DFT results

Q: What does PBEsol give for orthorhombic GaInTi3B4 [Pmn21, No. 31]?
A: The mass density is 5.76 g cm⁻³, the energy relative to competing phases is 57 meV per atom and the density of states at the Fermi energy is 0.43 per eV per atom.

Q: What does r2SCAN give for Cr2CoB2 [Immm]?
A: The mass density is 6.96 g cm⁻³, the energy relative to competing phases is 71 meV per atom, the cohesive energy is 5.08 eV atom⁻¹ and the density of states at the Fermi energy is 0.83 per eV per atom.

Q: What does r2SCAN give for the dilute limit of Cu doping in rhombohedral Ti3MgC2N2 [R-3m, No. 166]?
A: The E_sol(Cu) is 2.86 eV, the heat of solution of copper at its solubility limit is 2.97 eV, the change in supercell volume due to one Cu atom is 9.7 Å³ and the heat of solution at saturation minus that from the element is 0.11 eV.

Q: What does r2SCAN+rVV10 give for tetragonal SnBeP2 [P-4m2, No. 115]?
A: The mass density is 3.95 g cm⁻³ and the cohesive energy is 3.89 eV atom⁻¹.